tungsten monocarbide (P-6m2), Ga$_\text{i}$ migration by PBEsol on r2SCAN geometries (remark: not checked against measurements) => barrier to migration parallel to the (001) plane 1.89 eV, upper-bound activation energy for migration in three dimensions 5.59 eV, solution energy at the highest saddle point, relative to bulk Ga 9.94 eV
trinickel silicide (Pm-3m), Cu$_\text{i}$ migration by PBEsol on r2SCAN geometries (remark: not checked against measurements) => barrier to migration parallel to the (100) plane 0.40 eV, 3D migration barrier 1.31 eV, solution energy at the highest saddle point, relative to bulk Cu 4.41 eV, energy of the true interstitial relative to the lowest-energy configuration, in which it occupies a host site 0.25 eV, E$_m$ for the direct interstitial mechanism, solute never residing on a host site 1.09 eV
columbium carbide (Fm-3m), Au diffusion by exchange with a vacancy, Nb-site substitutional–vacancy pair, vacancy also on the Nb site by RPBE on r2SCAN geometries (remark: not checked against measurements; the ideal crystal is unstable in this method; an upper bound; activation energies built on it missed their lab check) => 3D migration barrier 3.37 eV
diffusion of the interstitial F along the coincidence interface of Si-terminated NiSi2(111) with Ti-terminated TiN(111), matched at 7:12 surface cells, rotated by 10.9°, TiN strained by -2.8% and -2.8% by RPBE (remark: the same calculation in r2SCAN missed its lab check; an idealized interface) => migration barrier E$_m$, [-101] direction 1.64 eV, migration barrier E$_m$, [1-21] direction 1.64 eV, excess migration barrier over bulk for the easiest direction 0.74 eV, migration barrier in the easiest direction minus the bulk's, plus the segregation energy -1.52 eV
ZrB2 (P6/mmm), Fe migration by the vacancy mechanism, on Zr's site, paired with a vacancy of Zr by RPBE on r2SCAN geometries (remark: not checked against measurements; activation energies built on it missed their lab check) => barrier to migration parallel to the (001) plane 4.54 eV, upper-bound activation energy for migration in three dimensions 6.62 eV, peak energy of the highest impurity–vacancy exchange step, measured from the most strongly bound impurity–vacancy pair 1.98 eV
interstitial F hopping along the Σ5 (310)[001] symmetric tilt grain boundary in RuAl with the CsCl structure by PBEsol (remark: not checked against measurements) => migration barrier E$_m$, [001] direction 0.14 eV, migration barrier E$_m$, [1-30] direction 2.52 eV, excess migration barrier over bulk for the easiest direction 0.02 eV, migration barrier in the easiest direction minus the bulk's, plus the segregation energy -2.69 eV
nickel monoaluminide (Pm-3m), vanadium diffusion by exchange with a vacancy, Al-site substitutional–vacancy pair, vacancy also on the Al site by PBEsol on r2SCAN geometries (remark: not checked against measurements; activation energies built on it missed their lab check) => 3D migration barrier 2.39 eV, peak energy of the highest impurity–vacancy exchange step, measured from the most strongly bound impurity–vacancy pair 2.39 eV
diffusion of the interstitial H in bulk NiSi2 by RPBE (remark: the same calculation in r2SCAN missed its lab check) => barrier to migration 0.18 eV
MoSi2 (I4/mmm), Ca migration by the vacancy mechanism, on Si's site, paired with a vacancy of Si by optB86b-vdW on r2SCAN geometries (remark: not checked against measurements; activation energies built on it missed their lab check) => barrier to migration parallel to the (001) plane 1.20 eV, upper-bound activation energy for migration in three dimensions 1.98 eV, peak energy of the highest impurity–vacancy exchange step, measured from the most strongly bound impurity–vacancy pair 0.33 eV
niobium(III) nitride (P-6m2), Sc diffusion by exchange with a vacancy, Nb-site substitutional–vacancy pair, vacancy also on the Nb site by RPBE on r2SCAN geometries (remark: not checked against measurements; activation energies built on it missed their lab check) => barrier to migration parallel to the (001) plane 2.95 eV, upper-bound activation energy for migration in three dimensions 3.30 eV, peak energy of the highest impurity–vacancy exchange step, measured from the most strongly bound impurity–vacancy pair 1.71 eV
rhodium monosilicide (Pnma), vanadium diffusion by exchange with a vacancy, Rh-substitutional, in a pair with V_Rh, axes chosen so that c > a > b by PBEsol on r2SCAN geometries (remark: not checked against measurements; an upper bound; activation energies built on it missed their lab check) => activation energy for migration in the [010] direction 2.96 eV, upper bound on E$_m$ for in-plane migration in (001) 3.03 eV, upper-bound activation energy for migration in three dimensions 3.59 eV, peak energy of the highest impurity–vacancy exchange step, measured from the most strongly bound impurity–vacancy pair 2.09 eV
zinc-blende GaAs (F-43m), Br migration by the interstitial mechanism, path: the lowest for long-range travel, charge +1 by PBEsol => activation barrier for hopping 1.14 eV
dititanium nitride (P4$_2$/mnm), Cr$_\text{i}$ migration by RPBE on r2SCAN geometries (remark: not checked against measurements; a lower path may be missing) => activation energy for migration in the [001] direction 0.21 eV, upper-bound activation energy for migration in three dimensions 1.86 eV, solution energy at the highest saddle point, relative to bulk Cr 4.75 eV
trimolybdenum silicide (Pm-3n), Co diffusion by exchange with a vacancy, Mo-site substitutional–vacancy pair, vacancy also on the Mo site by optB86b-vdW on r2SCAN geometries (remark: not checked against measurements; an upper bound; activation energies built on it missed their lab check) => 3D migration barrier 1.95 eV, peak energy of the highest impurity–vacancy exchange step, measured from the most strongly bound impurity–vacancy pair 1.18 eV
AlNTi$_2$ (P6$_3$/mmc), Hf diffusion by exchange with a vacancy, Al-site substitutional–vacancy pair, vacancy also on the Al site by RPBE on r2SCAN geometries (remark: not checked against measurements; an upper bound; activation energies built on it missed their lab check) => barrier to migration parallel to the (001) plane 0.77 eV, peak energy of the highest impurity–vacancy exchange step, measured from the most strongly bound impurity–vacancy pair 0.54 eV
CNTi$_2$ (I4$_1$/amd), Ir$_\text{i}$ migration, alloy with an ordered atomic arrangement by PBEsol on r2SCAN geometries (remark: not checked against measurements) => activation energy for migration in the [100] direction 0.76 eV, 3D migration barrier 1.09 eV, solution energy at the highest saddle point, relative to bulk Ir 10.50 eV